DFT results

At the DD-RSH-CAM level, CdZn<sub>3</sub>S<sub>3</sub>Se [P3m1] shows a calculated band gap E<sub>g</sub> of 3.1 eV.

According to HSE06, In<sub>4</sub>AlN<sub>5</sub> [R3m] (uniaxial strain ε = -3% along [1-100]) has a calculated band gap E<sub>g</sub> of 0.9 eV.

At the PBEsol+DMFT level, BaFe<sub>2</sub>PAs [I4mm] (uniaxial strain ε = +1.5% along [100]) shows a calculated band gap E<sub>g</sub> of 0.0 eV.

At the HSE12s level, V<sub>2</sub>MoCr [F-43m] (biaxially strained by +1.5% in the (001) plane) shows a calculated band gap E<sub>g</sub> of 0.0 eV.